Ba3Ca3BiSb2H3 [R32]
functional: B1WC
theoretical bandgap energy: 1.5 eV

MnP-type WP, +1.5% equibiaxial strain in (001)
functional: HSE06
density of states within about 0.2 eV of the Fermi energy: 0.275 states/eV per atom
strain energy Es: 6.766 meV atom⁻¹
average in-plane stress (tensile positive): 5.069 GPa

AuCoS2 [R-3m]
functional: PET-OMat-S+D3(BJ) (machine-learned potential)
formation enthalpy: -0.5 eV/atom

HfTaNi4Si4 [Cmmm]
functional: HSE06
density of states within about 0.2 eV of the Fermi energy: 0.336 states/eV per atom

HfZrTa2Si2 [I4mm]
functional: MS0
density of states within about 0.2 eV of the Fermi energy: 0.473 states/eV per atom

wurtzite CdTe [P63mc], +4.5% shear strain between [11-20] and [1-100]
functional: PET-OMat-S (machine-learned potential)
strain energy Es: 2.727 meV atom⁻¹
shear stress: 0.522 GPa

ZrTiNi2Ge2 [R3m]
functional: HISS
volume: 15 Å³/atom

NbCu3 [P4/mmm]
functional: LDA
formation enthalpy: 0.0 eV/atom

ScZrN2 [P4/mmm], -1.5% uniaxial strain along [110]
functional: optPBE-vdW
density of states within about 0.2 eV of the Fermi energy: 0.228 states/eV per atom
mean Fermi velocity ⟨vF⟩: 8.511 10⁵ m/s
strain energy Es: 3.965 meV atom⁻¹
axial stress under uniaxial loading (tensile positive): -7.087 GPa

Y2AlN [C2/m]
functional: PET-OMat-S (machine-learned potential)
frequency of the highest optical mode at Γ in the computed cell: 401.6 cm^-1

NiAsTe [P3m1]
functional: BEEF-vdW
theoretical bandgap energy: 0.0 eV

NbOClBr2 [C2]
functional: r²SCAN+D3(BJ)
lowest Γ-point phonon frequency excluding acoustic modes (imaginary reported as negative): 38.49 cm^-1

Al5P2As3 [Cm]
functional: AM05
remark: doubtful: it includes the strain energy of another functional's geometry
formation enthalpy: -0.4 eV/atom

GaSe [C2/m]
functional: PET-OMat-S+D3(BJ) (machine-learned potential)
formation enthalpy: -0.5 eV/atom
measured: GaSe (phase not stated): formation enthalpy -35 kcal/mol (298 K, combustion calorimetry)

CoAu5 [Cmmm]
functional: r2SCAN
remark: not the ground state
lowest Γ-point phonon frequency excluding acoustic modes (imaginary reported as negative): 46.63 cm^-1

ScGe [Pnma]
functional: r2SCAN
volume: 19 Å³/atom